DFT results

LDA gives PtOTe (P3m1, #156) a formation energy per atom of -0.44 eV atom⁻¹. PBE predicts that GaAl2N3 (P3m1) has a formation energy per atom of -1.06 eV atom⁻¹. PBE+D3(BJ) predicts that Li2MgSb (P4/mmm) has a formation energy per atom of -0.47 eV atom⁻¹. PBE+D3(BJ) gives In₂TeSe (Cm, #8) a formation energy per atom of -0.36 eV atom⁻¹. LDA gives Ba₂Hf₇O₁₆ (R3̄, #148) (remark: doubtful: it includes the strain energy of another functional's geometry) a formation energy per atom of -3.87 eV atom⁻¹. rev-vdW-DF2 predicts that Si3Ge2 (R-3m) (remark: doubtful: it includes the strain energy of another functional's geometry) has a formation energy per atom of 0.50 eV atom⁻¹. PET-MAD-S 1.6 (machine-learned potential) gives Zn₃SeTe₂ (P3̄m1, #164) a formation energy per atom of -0.33 eV atom⁻¹. SevenNet-0 (machine-learned potential) gives GeScSbSe₄ (I4̄m2, #119) a formation energy per atom of -0.65 eV atom⁻¹. PBE+D3(BJ) gives CSi₃O₈ (Cmmm, #65) a formation energy per atom of -1.79 eV atom⁻¹. PBE+U predicts that K₄Ni₂VO₆ (C2/m, #12) has a formation energy per atom of -1.56 eV atom⁻¹. PW91 gives InGaP₂ (P4/mmm, #123) a formation energy per atom of 0.20 eV atom⁻¹. LAK predicts that YLuAl2O6 (P21/c) (remark: doubtful: it includes the strain energy of another functional's geometry) has a formation energy per atom of -3.42 eV atom⁻¹. LDA predicts that BaTaTe3 (P63/mmc) (remark: doubtful: it includes the strain energy of another functional's geometry) has a formation energy per atom of -0.81 eV atom⁻¹. SCAN predicts that HfVO₄ (Pc, #7) (remark: doubtful: it includes the strain energy of another functional's geometry) has a formation energy per atom of -3.28 eV atom⁻¹. LAK gives Ti₂CuAl (P4/mmm, #123) (remark: doubtful: it includes the strain energy of another functional's geometry) a formation energy per atom of -0.19 eV atom⁻¹. PBEsol predicts that WMoN₂ (Pmm2, #25) has a formation energy per atom of -0.44 eV atom⁻¹. SevenNet-0 (machine-learned potential) predicts that Lu₂Zr₃Al₃ (Amm2, #38) (remark: doubtful: it relaxed to a cell whose proportions differ from the given one's by over 8%) has a formation energy per atom of -0.22 eV atom⁻¹. r2SCAN gives TaNbRu₅Co (Immm, #71) a formation energy per atom of -0.13 eV atom⁻¹. PET-OMat-S (machine-learned potential) gives SnZnS₂ (P4̄m2, #115) a formation energy per atom of -0.41 eV atom⁻¹. PET-OMat-S (machine-learned potential) predicts that InScN₂ (Cm, #8) has a formation energy per atom of -0.84 eV atom⁻¹. r2SCAN+rVV10 gives Mo₄S₂Se₃Te₃ (P3m1, #156) a formation energy per atom of -0.62 eV atom⁻¹. MS2 predicts that zinc germanium dinitride (Ima2, #46) (remark: doubtful: it includes the strain energy of another functional's geometry) has a formation energy per atom of 0.27 eV atom⁻¹. rVV10 predicts that CaZnCl₄ (P2/m, #10) has a formation energy per atom of -1.92 eV atom⁻¹. PBE predicts that KBiTi₂O₆ (Fm3̄m, #225) has a formation energy per atom of -2.32 eV atom⁻¹.